| formula | space group | case | theory | net spin moment of the cell [μB] | largest spin moment on one atom [μB] |
|---|---|---|---|---|---|
| In3GaAl2P6 (indium gallium aluminum phosphide) | No. 6 | neutral phosphorus vacancy defect (VP) (site 6 of 6), supercell of 24 atoms | rMGGAC | 1 | 0.104 |